Y5Sc4Ga4 (I4/m); r²SCAN; bulk modulus 59 GPa
Mg8Al (I4/mmm); r²SCAN; bulk modulus 43 GPa
Zr4GaC2Sb (P-6m2); r²SCAN; bulk modulus 137 GPa
Ca6N2Te3 (R-3c); r²SCAN+rVV10; bulk modulus 52 GPa
Ca2LaCu4Ga2 (C2/m); r²SCAN; bulk modulus 66 GPa
ThPdAl (P-62m); r²SCAN; bulk modulus 111 GPa
BaGaSb3 (Cc); r²SCAN+rVV10; bulk modulus 32 GPa
LiCo5S8 (F-43m); r²SCAN; bulk modulus 98 GPa
CaAg2F4 (Cmmm); r²SCAN; bulk modulus 40 GPa
ordered Sr0.8Ca0.2 (C2/m); r²SCAN; bulk modulus 12 GPa
YBiSe (P4/nmm); r²SCAN+rVV10; bulk modulus 70 GPa
NbRh7 (Fm-3m); r²SCAN; bulk modulus 275 GPa
La2NiSi3 (Fmmm); r²SCAN; bulk modulus 95 GPa
SrNiBN (P4/nmm); r²SCAN; bulk modulus 115 GPa
C15H8ClNO2 (P-1); r²SCAN+rVV10; bulk modulus 13 GPa
ScRh6Ir (Fm-3m); r²SCAN; bulk modulus 258 GPa